formula	system	functional	remark	gallium-69 contact hyperfine constant [MHz]	⁶⁹Ga anisotropic hyperfine parameter b (A∥ = a + 2b) [MHz]
GaN	iron–lithium complex (Fe_Ga–Li_Ga), charge -1, spin 3, about Cs symmetry, nucleus: Ga with 4 N at 1.94 to 1.95 Å, 3.21 Å from the atom with the most spin, mean of 2 alike	PBEsol on HSE06 geometries	a state with opposed spins is lower; not HSE06's ground state; not a gapped ground state in this method; the isotropic part lacks core polarization	9.14	0.82